First-principles data

Task: estimate the PBEsol result for Ag (space group Fm-3m).
Answer: density of states within about 0.2 eV of the Fermi level 0.276 states/eV per atom and mean Fermi velocity 13.87 10⁵ m/s

Task: estimate the WC result for CuSbTe2 (copper antimony ditelluride) (space group R3m, rhombohedral).
Answer: density of states within about 0.2 eV of the Fermi level 0.380 states/eV per atom and mean Fermi velocity 3.687 10⁵ m/s

Q: What does rev-vdW-DF2 give for TiMo2NiSi4 (space group Pm) (-1% uniaxial strain along [100])?
A: The density of states within about 0.2 eV of the Fermi level is 0.494 states/eV per atom.

Task: estimate the r²SCAN result for Sr2TiNbO6 (space group P4/mmm, tetragonal) (uniaxially strained by +1.6% along [110]).
Answer: density of states within about 0.2 eV of the Fermi level 0.201 states/eV per atom, energy relative to the unstrained cell 2.376 meV/atom and uniaxial stress, positive in tension 3.993 GPa

Task: estimate the PBE result for NbCrN2 (space group Pmm2) (+1.2% uniaxial strain along [001]).
Answer: density of states within about 0.2 eV of the Fermi level 0.488 states/eV per atom, mean Fermi velocity 2.530 10⁵ m/s, energy relative to the unstrained cell 2.425 meV/atom and uniaxial stress, positive in tension 6.430 GPa

Q: What does WC give for Co2Ag (space group P4/mmm, tetragonal)?
A: The density of states within about 0.2 eV of the Fermi level is 1.751 states/eV per atom, the mean Fermi velocity is 2.251 10⁵ m/s, the spin polarisation near the Fermi level is -81.39 % and the largest spin moment on one atom is 1.847 μB.

Task: estimate the PBEsol result for HfTiSi2 (space group Pmc21) (-3% uniaxial strain along [010], other dimensions held).
Answer: density of states within about 0.2 eV of the Fermi level 0.250 states/eV per atom, energy relative to the unstrained cell 15.80 meV/atom and uniaxial stress, positive in tension -10.65 GPa

Q: What does PBE give for delafossite PdCoO2 (space group R-3m) (remark: doubtful)?
A: The density of states within about 0.2 eV of the Fermi level is 0.153 states/eV per atom and the mean Fermi velocity is 5.402 10⁵ m/s.

Q: What does PBE give for Sn2Pb5Si (space group R3m, rhombohedral)?
A: The density of states within about 0.2 eV of the Fermi level is 0.269 states/eV per atom.

Q: What does rSCAN give for WC-type niobium(III) nitride ((0001) biaxial strain, ε_∥ = +2%, ε_⊥ = 0)?
A: The density of states within about 0.2 eV of the Fermi level is 0.090 states/eV per atom.

Q: What does PBEsol give for HfZr2Nb2C2N3 (space group Imm2) (+0.8% uniaxial strain along [100])?
A: The density of states within about 0.2 eV of the Fermi level is 0.317 states/eV per atom, the energy relative to the unstrained cell is 0.911 meV/atom and the uniaxial stress, positive in tension is 3.383 GPa.

Q: What does PBEsol give for Sb4Bi3I3 (space group C2/m, monoclinic)?
A: The density of states within about 0.2 eV of the Fermi level is 0.633 states/eV per atom.